Calculated properties

- PbI2 in R3m: G0W0 with the Bethe-Salpeter equation (from r2SCAN) (remark: estimated for the indirect exciton, with the direct one at 3.50 eV) computed optical gap by G0W0 and the Bethe-Salpeter equation 3.23 eV [expt.: PbI2 (P-3m1): band gap 2.3 eV]
- fluorite-type BaBr2: G0W0 with the Bethe-Salpeter equation (from r2SCAN) (remark: estimated for the indirect exciton, with the direct one at 6.57 eV) computed optical gap by G0W0 and the Bethe-Salpeter equation 6.32 eV